First-principles data

Task: estimate the EAM (force field) result for hcp rhenium (+0.75% (0001) biaxial strain).
Answer: energy relative to the unstrained cell 3.827 meV/atom and mean in-plane stress, positive in tension 5.507 GPa

Task: estimate the r²SCAN result for a free-standing 2D crystal of InSb3Se6 (remark: doubtful).
Answer: ionization potential 5.4 eV

Task: estimate the TASK result for PbHgSe2 [#156].
Answer: theoretical smallest direct gap 1.388 eV

Task: estimate the SevenNet-0 (machine-learned potential) result for Ni2Cu [#139].
Answer: volume 13 Å³/atom

Q: What does SCAN give for Ga4Se3S [P3m1] (+3.6% shear strain between [11-20] and [0001])?
A: The theoretical smallest direct gap is 1.353 eV.

Task: estimate the PET-OMat-S (machine-learned potential) result for CoPt [#221] (remark: without LO-TO splitting).
Answer: highest zone-center phonon 187 cm-1

Task: estimate the PET-OMAD-S (machine-learned potential) result for Mo6SbTe8 [#148].
Answer: volume 24 Å³/atom

Q: What does PBEsol+U give for CuAuRe2O8 [#82]?
A: The hole mass (harmonic mean over directions) is 1.583 m_e.